Computed values

Compound; System; Method; Remark; EB(Ru 3d5/2) − EB(substrate Ru 3d5/2) [eV]
bare RuAl(110); "surface Ru atom (bonded to 6 Al and 4 Ru, and to C and O of the adsorbate; 0.1 Å above the adsorbate-free surface's top heavy atom) beside intact adsorbed HCHO, coverage 1.00 per nm²"; PBEsol ΔSCF on r2SCAN+rVV10 geometries; its lab check passed, but had no case like this; 0.30